Simulation summary

According to rev-vdW-DF2, W(110) with adsorbed CH2CH2I (remark: this method missed its lab check; some starts fell apart, so it may be short-lived) has an E_f [CH4(g)/HI(g)/H2(g) reference] of 0.05 eV. At the HISS level, missing O atom near the interface of amorphous Al2O3 with amorphous InGaZn4O7 (2.2 Å into the amorphous InGaZn4O7 from interface 1, site bonded to 4 Zn, E_F at the VBM of amorphous InGaZn4O7, vs. O2 molecules) (remark: one site in one model; not checked against measurements) shows an E_form(q = +1) of 2.19 eV and an E_form(q = 0) of 4.44 eV.